Computed values

tetragonal (P42/nmc) ZrO2 with uncompensated O vacancies on 1.56% of the O sites, clamped to the polar phase's (001) plane at 0% biaxial strain, in its own lowest orientation, Zr32O63 cell; r2SCAN+rVV10; ECN of Zr: 6.3; mean interatomic distance from Zr to its bonded neighbors: 2.148 Å; ECN of O: 3.2; mean interatomic distance from O to its bonded neighbors: 2.148 Å